Calculated properties

Task: estimate the LDA result for ordered Zr0.5Ti0.5CoCuIn (P-4m2).
Answer: D(E) averaged from about 0.2 eV below to about 0.2 eV above E_F 0.899 states/eV per atom